{"compound": "CaLa2Te4", "space_group": "Cmcm", "method": "r2SCAN+rVV10", "band center ε_5p − E_VBM of occupied Te states [eV]": -1.63}
{"compound": "Sb2SeBr", "space_group": "#166", "method": "r2SCAN+rVV10", "band center ε_4p − E_VBM of occupied Br states [eV]": -3.71}
{"compound": "Ba2ZnB2S6", "space_group": "#12", "method": "r2SCAN", "band center ε_3p − E_VBM of occupied S states [eV]": -2.41}
{"compound": "BaCeAgSe3", "space_group": "#63", "method": "r2SCAN+rVV10", "band center ε_4f − E_VBM of occupied Ce states [eV]": -0.24, "4p-projected electron count per Se site in the occupied bands": 4.9, "band center ε_4p − E_VBM of occupied Se states [eV]": -2.93}
{"compound": "LiAgPuCl6", "space_group": "P-31c", "method": "r2SCAN+U", "band center ε_3p − E_VBM of occupied Cl states [eV]": -2.21}
{"compound": "CsLiY2Te4", "space_group": "#63", "method": "r2SCAN+rVV10", "band center ε_5p − E_VBM of occupied Te states [eV]": -1.72}
{"compound": "K2AgUCl8", "space_group": "P2/m", "method": "r2SCAN+U", "band center ε_5f − E_VBM of occupied U states [eV]": -2.29, "3p-projected electron count per Cl site in the occupied bands": 5.4, "band center ε_3p − E_VBM of occupied Cl states [eV]": -2.62}
{"compound": "KLi3Pa4S12", "space_group": "#204", "method": "r2SCAN", "band center ε_3p − E_VBM of occupied S states [eV]": -1.46}
{"compound": "Sr5Sn2As6", "space_group": "#55", "method": "r2SCAN+rVV10", "band center ε_4p − E_VBM of occupied As states [eV]": -1.90}
{"compound": "AgPbSbS3", "space_group": "#14", "method": "r2SCAN", "band center ε_5s − E_VBM of occupied Sb states [eV]": -8.64, "5p-projected electron count per Sb site in the occupied bands": 2.4, "3p-projected electron count per S site in the occupied bands": 4.7, "band center ε_3p − E_VBM of occupied S states [eV]": -3.06}
{"compound": "RbAg2TaS4", "space_group": "#40", "method": "r2SCAN+rVV10", "band center ε_3p − E_VBM of occupied S states [eV]": -2.66}
{"compound": "CdGa2Te2Se2", "space_group": "#5", "method": "r2SCAN+rVV10", "band center ε_5s − E_VBM of occupied Te states [eV]": -10.68, "5p-projected electron count per Te site in the occupied bands": 4.4, "band center ε_5p − E_VBM of occupied Te states [eV]": -2.10, "4p-projected electron count per Se site in the occupied bands": 4.6, "band center ε_4p − E_VBM of occupied Se states [eV]": -2.57}
{"compound": "Cs4CuP2Cl12", "space_group": "#12", "method": "r2SCAN+rVV10", "band center ε_3p − E_VBM of occupied Cl states [eV]": -2.71}
{"compound": "FrAgNpSe3", "space_group": "#63", "method": "r2SCAN+rVV10", "band center ε_4p − E_VBM of occupied Se states [eV]": -1.91}
{"compound": "BaSnS2", "space_group": "#62", "method": "r2SCAN+rVV10", "band center ε_3p − E_VBM of occupied S states [eV]": -2.32}
{"compound": "Pb2CuCl6", "space_group": "#14", "method": "r2SCAN+U+rVV10", "band center ε_3p − E_VBM of occupied Cl states [eV]": -1.81}
{"compound": "CdSn5Br12", "space_group": "#12", "method": "r2SCAN+rVV10", "band center ε_4p − E_VBM of occupied Br states [eV]": -2.36}
{"compound": "Ge2Se3S", "space_group": "#8", "method": "r2SCAN+rVV10", "band center ε_3p − E_VBM of occupied S states [eV]": -2.45}
{"compound": "Rb2NaGaBi2", "space_group": "Ibam", "method": "r2SCAN+rVV10", "band center ε_6s − E_VBM of occupied Bi states [eV]": -10.18, "6p-projected electron count per Bi site in the occupied bands": 4.1, "band center ε_6p − E_VBM of occupied Bi states [eV]": -1.34}
{"compound": "K2Ge3Cl8", "space_group": "#12", "method": "r2SCAN+rVV10", "band center ε_3p − E_VBM of occupied Cl states [eV]": -2.39}
{"compound": "Rb3Bi2Br3Cl6", "space_group": "#150", "method": "r2SCAN+rVV10", "band center ε_4p − E_VBM of occupied Br states [eV]": -1.74, "3p-projected electron count per Cl site in the occupied bands": 5.5, "band center ε_3p − E_VBM of occupied Cl states [eV]": -2.00}
{"compound": "layered cesium antimony iodide", "method": "r2SCAN+rVV10", "band center ε_5p − E_VBM of occupied I states [eV]": -1.76}
{"compound": "Cs4USe4", "space_group": "#121", "method": "r2SCAN+rVV10", "band center ε_4p − E_VBM of occupied Se states [eV]": -1.34}
{"compound": "HgGa2Te2S2", "space_group": "#5", "method": "r2SCAN+rVV10", "band center ε_5s − E_VBM of occupied Te states [eV]": -10.76, "5p-projected electron count per Te site in the occupied bands": 4.3, "band center ε_5p − E_VBM of occupied Te states [eV]": -2.23, "3p-projected electron count per S site in the occupied bands": 4.7, "band center ε_3p − E_VBM of occupied S states [eV]": -2.92}
{"compound": "Cs2Sb2Se5", "space_group": "P-1", "method": "r2SCAN+rVV10", "band center ε_4p − E_VBM of occupied Se states [eV]": -2.16}
{"compound": "RbTiICl4", "space_group": "#12", "method": "r2SCAN+rVV10", "band center ε_3p − E_VBM of occupied Cl states [eV]": -2.46}
{"compound": "CsH2SI", "space_group": "#51", "method": "r2SCAN+rVV10", "band center ε_5p − E_VBM of occupied I states [eV]": -0.45}
{"compound": "K2NaInBr4", "space_group": "#10", "method": "r2SCAN+rVV10", "band center ε_4p − E_VBM of occupied Br states [eV]": -2.34}
{"compound": "TlAuBr2", "space_group": "#12", "method": "r2SCAN+rVV10", "band center ε_4p − E_VBM of occupied Br states [eV]": -2.44}
{"compound": "Tl2TeSe4", "space_group": "C2/m", "method": "r2SCAN+rVV10", "band center ε_5p − E_VBM of occupied Te states [eV]": -3.12, "4p-projected electron count per Se site in the occupied bands": 4.3, "band center ε_4p − E_VBM of occupied Se states [eV]": -2.95}
{"compound": "monoclinic potassium hexachlorostannate(IV)", "method": "r2SCAN+rVV10", "band center ε_3p − E_VBM of occupied Cl states [eV]": -1.16}
{"compound": "KBaNbS4", "space_group": "Pnma", "method": "r2SCAN+rVV10", "band center ε_3p − E_VBM of occupied S states [eV]": -1.80}